1. lanthanum oxybromide in P4/nmm, (001) face, Br termination above La, from the bulk band edges: r2SCAN IP 7.35 eV
2. LaAgTeS in R-3m, (10-14) face, AgS termination above LaTe, from the bulk band edges: r²SCAN+rVV10 IP 5.10 eV
3. Mg3NF3 in Pm-3m, (110) surface, ending in half a plane of Mg2F2 over MgNF, from the bulk band edges: HSE06 IP 4.37 eV
4. Ag3VSe3S in R3m, (0001) face, V termination above 3 Se, from the bulk band edges: HSE06 IP 4.93 eV
5. MgInBr3 in Pnma, (101) face, Br termination above In, from the bulk band edges: r²SCAN+rVV10 IP 6.15 eV
6. Cs2CrH4F10 in P21/c, (10-1) face, F termination above F and H, from the bulk band edges: r²SCAN+U IP 8.14 eV
7. nickel trifluoride in R-3, (01-12) face, F termination above 2 F, from the bulk band edges: HSE06 IP 10.40 eV
8. thortveitite (Sc2Si2O7) in C2/m, (110) surface, ending in 2 O over Sc, from the bulk band edges: r2SCAN IP 7.90 eV
9. ordered Mg0.5Cd0.5S in P-4m2, (001) face, a half layer of Cd termination above S and Cd, from the bulk band edges: HSE06 IP 6.35 eV
10. Na5MnO4 in Pmn21, (100) face, NaMnO2 termination above Na, from the bulk band edges: r²SCAN+U IP 3.90 eV
11. BaLu2O4 in Pnma, (100) face, a half layer of Ba termination above O, from the bulk band edges: r2SCAN IP 2.98 eV
12. lead fluoroberyllate in Pnma, (100) face, Pb termination above F, from the bulk band edges: HSE06 IP 7.06 eV